Q: What does PET-OMAD-S+D3(BJ) (machine-learned potential) give for Be2Br3Cl in Cm?
A: The formation energy from the elements is -1.29 eV/atom.